DFT results

r²SCAN ΔSCF predicts that an O atom (neighbours Ga at 1.84 Å (which has 4 O), Ga at 1.92 Å (3 O), Zn at 1.98 Å (5 O); 2.86 Å from the defect) at an O vacancy holding one H (charge -1; as H on metal; the missing O was bonded to 1 Ga and 2 Zn; nearest metals Ga at 1.6 Å, Zn at 1.7 Å, Zn at 2.3 Å, Zn at 3.1 Å and Zn at 3.2 Å) in amorphous multicomponent oxide with In, Ga and Zn cations in a mole ratio of 1:1:4 (remark: not checked against measurements; a learned potential made the glass; metals trap two of the electrons, and in HSE06 such forms are almost never as stable as charge +1; without the cell's charged background, about 0.2 eV higher per unit of positive charge) has an oxygen 1s core-level binding energy minus its mean value in the film without defects of -0.04 eV.
r²SCAN ΔSCF on HSE06 geometries predicts that an O atom (bonded to 3 Al at 1.73 to 1.94 Å; 1.9 Å from the defect's centre; 4.2 Å into the amorphous Al2O3 from the interface at the Ga face (0001) of Al0.25Ga0.75N) at an O vacancy (charge 0; 2.7 Å into the amorphous Al2O3 from the interface at the Ga face (0001) of Al0.25Ga0.75N) in a stack of Al$_2$O$_3$ on (0001)-oriented Al$_{0.25}$Ga$_{0.75}$N (remark: atoms' shifts narrowly missed their lab check; one small model of the interface; the glass has partly ordered; atoms move off their sites) has a change in the same atom's O 1s binding energy on introducing the defect of 0.75 eV.